## CsPSSe2 [Immm], +1.6% uniaxial deformation along [100]
MS1 results
calculated bandgap energy: 2.02 eV

## barium calcium strontium fluoride BaCa2Sr3F6 [C2/m]
DFT (PBEsol) results
calculated bandgap energy: 0.00 eV

## calcium tin lead sulfide CaSnPb3S5 [Imm2]
HISS results
calculated bandgap energy: 1.18 eV

## Pd-Ag-Al compound PdAgAl2 [P4/mmm]
hybrid DFT (HSE06) results
calculated bandgap energy: 0.00 eV

## NaAlPoTe [Ima2]
hybrid DFT (HSE06) results
calculated bandgap energy: 1.76 eV

## bismuth scandate (BiScO3) [R3c]
hybrid DFT (HSE06) results
calculated bandgap energy: 4.29 eV

## Mo4SnGeC2 [P-6m2], fixed Mo4AlGeC2 cell
DFT (r2SCAN) results
calculated bandgap energy: 0.00 eV

## Au3BiSe4 [C2/m]
OFR2 results
calculated bandgap energy: 0.00 eV